Computed values

Within r2SCAN meta-GGA, an In substitutional on Cu (In_Cu) in infinite-layer SrCuO₂ (space group P4/mmm, no. 123) (on 1 of 8 sublattice sites) (remark: doubtful: the cells may be in different spin or electronic states, so their differences needn't come from the stated change) is found to have a density of states within about 0.4 eV of the Fermi level of 0.156 states/eV per atom.

A Ca substitutional on Mg (Ca_Mg) (site 2 of 2) in Mg₄ScSe₅ (space group I4/mmm, no. 139) (on 1 of 20 sublattice sites) was studied in HSE06 hybrid DFT, where its density of states within about 0.4 eV of the Fermi level equals 0.169 states/eV per atom.

A Hg substitutional on Ga (Hg_Ga) in CaZn₃Ga (space group I4mm, no. 107) (on 1 of 5 sublattice sites) was studied in DFT-LDA, where its density of states within about 0.4 eV of the Fermi level equals 0.416 states/eV per atom.

Within HSE06 hybrid DFT, CoRh₂SeS₃ (space group R-3m, no. 166) is found to have a density of states within about 0.4 eV of the Fermi level of 0.474 states/eV per atom.

A neutral Zr vacancy defect (v_Zr) (8-fold site) in Zr₂Sb (space group I4/mmm, no. 139) (cell size N_atoms = 30) was studied in r2SCAN meta-GGA, where its density of states within about 0.4 eV of the Fermi level equals 0.702 states/eV per atom.

A neutral Ca vacancy defect (v_Ca) in CaIn₂Bi (space group P4/mmm, no. 123) (cell size N_atoms = 32) was studied in DFT (PBEsol) (remark: doubtful), where its density of states within about 0.4 eV of the Fermi level equals 0.468 states/eV per atom.

A neutral Al vacancy defect (v_Al) in AlSbSe₄ (space group C2/m, no. 12) (cell size N_atoms = 36) was studied in r²SCAN+D3(BJ)-ATM, where its density of states within about 0.4 eV of the Fermi level equals 0.274 states/eV per atom.

An In substitutional on Ti (In_Ti) (site 1 of 2) in NbTi₂SnS₈ (space group C2, no. 5) (on 1 of 8 sublattice sites) was studied in rVV10, where its density of states within about 0.4 eV of the Fermi level equals 0.250 states/eV per atom.

HfSeTe (space group C2/m) was studied in r²SCAN+D3(BJ) (remark: doubtful: the average over energy may be far from the value at the Fermi level itself, and can even change the other way), where its density of states within about 0.4 eV of the Fermi level equals 0.104 states/eV per atom.

A neutral Zn vacancy defect (v_Zn) in Ti₃Zn₂N (space group P4₁32, no. 213) (cell size N_atoms = 24) was studied in r2SCAN meta-GGA, where its density of states within about 0.4 eV of the Fermi level equals 0.906 states/eV per atom.

Within DFT (PBEsol), Mg₂AuZn₃ (space group Fmmm, no. 69) is found to have a density of states within about 0.4 eV of the Fermi level of 0.276 states/eV per atom.

Within WC, an Au substitutional on Ag (Au_Ag) (site 2 of 3) in Co₅Ag₃ (space group P3m1, no. 156) (16.7% Au doping) is found to have a density of states within about 0.4 eV of the Fermi level of 0.951 states/eV per atom, a spin polarisation near the Fermi level of -67.08 %, a net spin moment of the cell of 17.32 μB and a largest spin moment on one atom of 1.793 μB.